r2SCAN meta-GGA predicts that interstitial O at the asymmetric 35.4° grain boundary (1 -4 1)/(-11 -4 5) (Σ27) in fcc Rh (site ranked 75 of 146 from the most stable by a learned potential, 1.09 solute atoms per nm²) has a shortest O-Rh distance of 1.96 Å, a Bader charge of the O solute of -0.88 e and a Voronoi volume of the O solute of 10.9 Å³.